DFT results

freestanding rutile-type TiO2 (P42/mnm) nanosheet with (001) faces and a thickness of 10 cation layers, p(2×2), both faces with 2 O replaced by 2 Cl apiece, per 84 Å² cell
functional: r2SCAN+rVV10
remark: not checked against measurements; these methods wrongly put other TiO2 phases below rutile
energy referenced to the bulk rutile-type (P42/mnm) phase and free HCl and H2O molecules at 0 K: 254.9 meV per cation